[r2SCAN] Pb₂SnMg₂Se₅ (No. 107): harmonic average of the effective mass of holes over crystal directions = 0.227 mₑ
[HLE17] C28H22O2S4 (P21/c), at 0.5 GPa: harmonic average of the effective mass of holes over crystal directions = 1.662 mₑ
[optB88-vdW] Al₂GeS (No. 122), at 6 GPa: harmonic average of the effective mass of holes over crystal directions = 0.542 mₑ
[vdW-DF] In₄Ga₂Se₅S (No. 156), at 8 GPa: harmonic average of the effective mass of holes over crystal directions = 0.215 mₑ
[r2SCAN] AuPF₆ (No. 225) (remark: doubtful): harmonic average of the effective mass of holes over crystal directions = 4.455 mₑ
[r2SCAN] Sr₂SnO₄ (No. 14), +1.6% uniaxial strain along [010], other dimensions held (remark: doubtful): harmonic average of the effective mass of holes over crystal directions = 3.708 mₑ
[MGGAC] AuInS₂ (No. 84), +1% biaxial strain in the (001) plane (remark: doubtful): harmonic average of the effective mass of holes over crystal directions = 1.569 mₑ
[HSE06] Cs₂InCl₅ (No. 123), -1% uniaxial strain along [100] (remark: doubtful): harmonic average of the effective mass of holes over crystal directions = 1.839 mₑ